{"compound": "PtBa6As2", "space_group": "No. 2", "system": "Pd at the Pt position, 1 in 4", "method": "HSE", "average DOS within approximately ±0.4 eV of the Fermi level [states/eV per atom]": 0.536}
{"compound": "SnV3Ta2", "space_group": "No. 194", "system": "Ga at the Sn position, 25% Ga", "method": "r2SCAN+D3(BJ)-ATM", "average DOS within approximately ±0.4 eV of the Fermi level [states/eV per atom]": 1.071}
{"compound": "Ga3Al2P3Sb2", "space_group": "R3m", "system": "Ge substituting for Al (next to 4 P), 25% Ge", "method": "r2SCAN+D3(BJ)+SOC", "average DOS within approximately ±0.4 eV of the Fermi level [states/eV per atom]": 0.081}
{"compound": "MnFeSi2", "space_group": "P4/mmm", "system": "neutral Si-on-Fe antisite, 32-atom cell", "method": "HSE", "remark": "doubtful: a missing or small moment may come from starting with too little spin, or none", "average DOS within approximately ±0.4 eV of the Fermi level [states/eV per atom]": 0.216}